We ran r2SCAN+rVV10 on the reaction Si-H + H2S → Si-SH + H2 of one molecule with one Si-H bond in hydrogenated amorphous silicon carbide (SiC:H) with 42% H (modelled as Si40C44H60) (at one 1.49 Å bond picked for a low product, with the attacked Si bonded to 1 H and 3 C, and the leaving H to 1 Si, with the molecule beside it, before it reacts) (remark: the glass is a bond-switching model) and found that its Bader atomic charge Q of the attacked silicon centre is 2.76 e, its Bader charge on the leaving H atom is -0.68 e, its Bader charge of the sulfur from the molecule is 0.08 e and its atoms-in-molecules (AIM) net charge of the transferred hydrogen is -0.06 e.
When the reaction Si-N + CH3OH → Si-OCH3 + H-N of one molecule with one Si-N bond in amorphous SiOCN with 11 at.% H (Si40O40N18C10H14 model) (at one 1.74 Å bond picked for a low transition state, with the attacked Si bonded to 1 O and 3 N, and the leaving N to 3 Si at angles of 110° and 115° to the bond, at the transition state) is calculated with r2SCAN+rVV10 (remark: the glass is a bond-switching model; the attacked bond doesn't fully break), the Bader atomic charge Q of the attacked silicon centre is 3.16 e, the Bader charge on the leaving N atom is -2.19 e, the Bader charge of the oxygen from the molecule is -1.30 e and the atoms-in-molecules (AIM) net charge of the transferred hydrogen is 0.57 e.
When the reaction Si-Si + NH3 → Si-NH2 + H-Si of one molecule with one Si-Si bond in Si52N56H16 supercell representing Si-rich amorphous SiN:H with 13 at% H (at one 2.36 Å bond picked as typical, with the attacked Si bonded to 1 H, 2 N and 1 Si, and the leaving Si to 3 N and 1 Si at angles of 104°, 107° and 116° to the bond, before the molecule comes) is calculated with r2SCAN+rVV10 (remark: the glass is a bond-switching model), the Bader atomic charge Q of the attacked silicon centre is 2.26 e and the Bader charge on the leaving Si atom is 2.27 e.
When the reaction Si-O + CH3OH → Si-OCH3 + H-O of one molecule with one Si-O bond in amorphous Si2N2O (at one 1.63 Å bond picked for a low transition state and for a low product, with the attacked Si bonded to 3 O and 1 N, and the leaving O to 2 Si at an angle of 120° to the bond, before the molecule comes) is calculated with r2SCAN+rVV10 (remark: a learned potential made the glass), the Bader atomic charge Q of the attacked silicon centre is 3.19 e and the Bader charge on the leaving O atom is -1.62 e.
When the reaction Si-O + HCl → Si-Cl + H-O of one molecule with one Si-O bond in compacted SiO2 glass (product of attack on Si with 4 O ligands, at one bond of length 1.64 Å selected for a low TS, leaving O attached to 2 Si at 133° relative to the bond) is calculated with r2SCAN+rVV10 (remark: the glass is a bond-switching model), the Bader atomic charge Q of the attacked silicon centre is 3.18 e, the Bader charge on the leaving O atom is -1.49 e, the Bader charge of the chlorine from the molecule is -0.74 e and the atoms-in-molecules (AIM) net charge of the transferred hydrogen is 0.68 e.
When the reaction Si-O + HBr → Si-Br + H-O of one molecule with one Si-O bond in hydrogen-free silicon oxycarbide glass with 9 atomic percent carbon (simulated as Si42C10O64) (encounter complex at a reactive Si–O bond of 1.67 Å, one chosen for a low product, attacked Si bound to 4 O, leaving O bound to 2 Si, angle 133° to the bond) is calculated with r2SCAN+rVV10 (remark: the glass is a bond-switching model), the Bader atomic charge Q of the attacked silicon centre is 3.26 e, the Bader charge on the leaving O atom is -1.61 e, the Bader charge of the bromine from the molecule is -0.30 e and the atoms-in-molecules (AIM) net charge of the transferred hydrogen is 0.28 e.
We ran r2SCAN+rVV10 on the reaction Si-C + H2S → Si-SH + H-C of one molecule with one Si-C bond in CH2-bridged OSG (SiCOH) with CH2 at 25% of the bridging sites (modeled as Si32C16O48H32) (at one 1.9 Å bond picked for a low product, with the attacked Si bonded to 1 O and 3 C, and the leaving C to 2 H and 2 Si at angles of 108°, 109° and 117° to the bond, at the transition state) (remark: the glass is a bond-switching model) and found that its Bader atomic charge Q of the attacked silicon centre is 2.79 e, its Bader charge on the leaving C atom is -1.26 e, its Bader charge of the sulfur from the molecule is -0.29 e and its atoms-in-molecules (AIM) net charge of the transferred hydrogen is 0.26 e.
We ran r2SCAN+rVV10 on the reaction Si-F + H2S → Si-SH + HF of one molecule with one Si-F bond in amorphous fluorinated silicon oxide (SiOF) with 7 at.% fluorine (simulation cell Si36F8O68) (at one 1.58 Å bond picked for a low transition state, with the attacked Si bonded to 1 F and 3 O, and the leaving F to 1 Si, at the transition state) (remark: the glass is a bond-switching model) and found that its Bader atomic charge Q of the attacked silicon centre is 3.16 e, its Bader charge on the leaving F atom is -0.78 e, its Bader charge of the sulfur from the molecule is -0.42 e and its atoms-in-molecules (AIM) net charge of the transferred hydrogen is 0.44 e.